Computed values

Task: estimate the HSE12s+SOC result for a PtZnIn(110) slab [F-43m, no. 216] (8.7 Å film).
Answer: work function φ 4.30 eV

Task: estimate the TM result for In5GaSb6 [C2, no. 5] (remark: doubtful: it includes the strain energy of another functional's geometry).
Answer: heat of formation -0.03 eV per atom

Q: What does r²SCAN+SOC give for a CaRh2Ge2(100) slab [P4/nmm, no. 129] (6.3 Å film) (remark: doubtful: it includes the strain energy of another functional's geometry)?
A: The surface energy σ is 1.23 J/m².

Q: What does HSE06 hybrid DFT give for an ordered Ga0.25Al0.75P0.5Sb0.5(010) slab [Cm, no. 8] (4.1 Å film)?
A: The average nearest-neighbor distance is 2.379 Å, the distance between the top and bottom atomic planes of the slab is 3.157 Å and the shortest nearest-neighbor distance is 2.288 Å.